First-principles data

With r²SCAN+D3(BJ), we obtain for the (001) surface of Ca2GeS4 [Fddd] (11.3 Å slab) an E_vac − E_CBM of 3.79 eV.
Calculations on the (11-20) surface of CoNi5 [P-6m2] (6.1 Å slab) with DFT-PBEsol yield a mean nearest-neighbour distance of 2.366 Å, a slab thickness d between the centres of the outermost atoms of 4.721 Å and a minimum atomic pair distance r_min of 2.346 Å.
With DFT (LDA), we obtain for CaCO3 [P-1] (remark: doubtful: it includes the strain energy of another functional's geometry) a heat of formation of -2.58 eV/atom. As measured, CaCO3 (limestone (calcite), R-3c) has a formation enthalpy of -1206.9 kJ/mol (298.15 K).
With DFT (r2SCAN), we obtain for MoSi2-type Ti2Pd [I4/mmm] a heat of formation of -0.47 eV/atom.
Calculations on ordered Cd0.75Zn0.25S [R3m] with PET-OMat-S (machine-learned potential) yield a cell volume per atom of 24.6 Å^3/atom.
With DFT-PBEsol, we obtain for gold at the palladium position in La4PdZn [P4/mcc] (1/4 substitution) a lattice constant a of 7.451 Å, a c of 5.967 Å, an average distance from the impurity site to the 10 nearest atoms of 3.129 Å and a volumetric strain based on volume per atom of 0.265 %.
Calculations on the (110) surface of TiMnFeCo [F-43m] (8.1 Å film) with DFT-PBEsol (remark: doubtful) yield a work function of 4.62 eV.
With DFT (r2SCAN), we obtain for a neutral missing antimony atom (next to 4 Ga) in ordered Ga0.5Al0.5Sb [P-4m2] (supercell size: 48 atoms) an average outward displacement of the defect's nearest neighbors of -0.180 Å and a displacement d_max of the most displaced host atom of 0.216 Å.
Calculations on Rb2Sb2Al2O7 [P-3m1] with PBEsol+D3(BJ) yield a calculated minimum direct energy gap of 3.629 eV.
Calculations on Zr4Ru3PtGe4 [Pm] with DFT (r2SCAN) yield an average distance d_avg from Ru to the 4 nearest atoms of 2.502 Å and an average distance d_avg from Pt to the 4 nearest atoms of 2.566 Å.
With PBEsol+DMFT, we obtain for the (101) surface of SrFe2P2 [I4/mmm] (10.7 Å slab) a long-time d-shell moment in the paramagnet (maximum over sites) of 1.474 μB, a maximum instantaneous local moment of a d shell of 2.079 μB and a quasi-particle mass in units of the bare band mass of 2.683.
With DFT (r2SCAN), we obtain for bismuth at the arsenic position in CaPd2PAs [I4mm] (1/9 substitution) a lattice constant a of 4.244 Å, a c of 10.06 Å, an average distance from the impurity site to the 5 nearest atoms of 2.758 Å and a volumetric strain based on volume per atom of 1.957 %.